Relaxed structures from a DFT study of a free-standing (011) film of 8 cation layers cut from polar orthorhombic (Pca21) ZrO2; polar axis c, with 1 × (O replaced by N on the positive face and O replaced by F on the negative face) per 38 Å² cell

They can include metastable forms, forms that only their symmetry keeps from distorting, and reference structures, such as a clean host or a free molecule. Many lattices were held, and may come from another functional. Learned potentials proposed many of the starting structures, and made any amorphous part.

A film (1 F, 1 N, 30 O and 16 Zr atoms), relaxed in r2SCAN+rVV10:
48
Lattice="5.2732 0 0 0 7.1749 0 0 0 27.3" pbc="T T F"
O 1.501 1.527 7
O 4.275 1.595 7.047
O 1.458 5.205 7.037
O 4.243 5.04 7.171
Zr 0.314 6.97 7.334
Zr 0.289 3.322 7.431
Zr 2.879 1.574 8.584
Zr 2.84 5.098 8.621
O 4.226 6.986 8.824
O 1.554 7.011 8.949
O 4.235 3.222 9.026
N 1.609 3.345 9.019
O 3.823 5.205 10.575
Zr 0.178 3.59 10.732
Zr 5.152 7.008 10.703
O 3.379 1.159 10.759
O 1.176 5.377 10.905
O 0.743 1.589 11.222
O 4.077 3.381 12.354
Zr 2.767 5.224 12.378
Zr 2.519 1.741 12.468
O 1.443 3.577 12.601
O 4.5 6.521 12.645
O 1.888 6.959 13.064
O 3.853 1.587 14.145
Zr 5.109 3.428 14.224
Zr 0.159 7.168 14.328
O 1.214 1.83 14.425
O 3.325 4.634 14.416
O 0.699 5.157 14.871
O 4.036 6.928 15.912
Zr 2.783 1.679 15.977
Zr 2.443 5.294 16.089
O 1.404 0.021 16.224
O 4.546 2.88 16.259
O 1.894 3.341 16.736
O 3.808 5.165 17.733
Zr 5.095 6.983 17.728
O 3.368 1.055 17.965
O 1.178 5.392 18.02
Zr 0.053 3.522 18.106
O 0.69 1.51 18.483
Zr 2.68 5.175 19.501
Zr 2.41 1.7 19.569
O 3.884 3.304 19.578
F 4.64 6.292 19.722
O 1.416 3.587 19.832
O 2.245 7.007 20.3

A film (1 F, 1 N, 30 O and 16 Zr atoms), relaxed in r2SCAN+rVV10:
48
Lattice="5.2732 0 0 0 7.1749 0 0 0 27.4" pbc="T T F"
O 4.11 1.714 7.023
O 1.379 1.798 7.033
O 0.98 5.315 7.257
Zr 0.223 0.097 7.374
O 3.666 4.568 7.503
Zr 0.025 3.404 7.578
Zr 2.766 1.673 8.635
O 3.988 7.007 8.749
Zr 2.473 5.404 8.881
N 1.335 0.119 9.031
O 1.601 3.433 9.184
O 4.443 2.776 9.335
O 3.867 5.167 10.562
Zr 5.09 7.092 10.642
O 3.293 1.019 10.921
Zr 0.149 3.616 10.923
O 1.254 5.423 10.852
O 0.685 1.593 11.456
O 4.03 3.392 12.438
Zr 2.8 5.267 12.434
Zr 2.477 1.745 12.586
O 1.42 3.659 12.69
O 4.593 6.42 12.683
O 1.946 6.932 13.235
O 3.859 1.578 14.216
Zr 5.096 3.44 14.331
Zr 0.15 7.153 14.381
O 1.21 1.841 14.492
O 3.311 4.635 14.488
O 0.671 5.152 15.004
O 4.032 6.932 15.981
Zr 2.778 1.675 16.053
Zr 2.44 5.305 16.163
O 1.397 0.032 16.296
O 4.545 2.875 16.335
O 1.898 3.34 16.815
O 3.813 5.167 17.804
Zr 5.097 6.986 17.794
O 3.366 1.052 18.037
O 1.186 5.4 18.096
Zr 0.06 3.529 18.184
O 0.689 1.513 18.559
Zr 2.412 1.703 19.642
Zr 2.687 5.181 19.574
O 3.887 3.307 19.651
F 4.644 6.291 19.793
O 1.419 3.592 19.905
O 2.251 7.013 20.377
